Crystal; Case; Method; Remark; Core-level Hf 4f7/2 binding-energy shift (relative to the substrate's own line) [eV]
clean monoclinic HfO2(001) slab; "surface Hf atom (bonded to 4 O, and to O of the adsorbate; 0.8 Å below the adsorbate-free surface's top heavy atom) beside intact adsorbed acetic acid, surface coverage 0.95 nm⁻²"; HSE06 ΔSCF on r2SCAN+rVV10 geometries; "its lab check passed, but had no case like this; the surface is metastable, as it has a lower form; at best metastable, as a reacted form is lower; a bond of the surface opens; less sure for a transition metal in a compound"; -0.17